Simulation summary

[DD-PBE0 on HSE06 geometries] α-Al2O3 (#167), interstitial O neighboring Al-site Si (O(i)–Si(Al)), charge 0, spin 1/2, about C1 symmetry, nucleus: Al with 7 O at 1.87 to 2.15 Å, 1.87 Å from the atom with the most spin (remark: this charge is never the stable one): ²⁷Al quadrupolar coupling constant = 2.37 MHz, net spin within the atom's Voronoi cell = -0.008 electrons
[r2SCAN on HSE06 geometries] AlN, Al-site Li neighboring Al-site Hf (LiAl–HfAl), charge 0, spin 1/2, about C1 symmetry, nucleus: Al with 4 N at 1.87 to 1.91 Å, 1.91 Å from the atom with the most spin: ²⁷Al quadrupolar coupling constant = 5.32 MHz, net spin within the atom's Voronoi cell = -0.001 electrons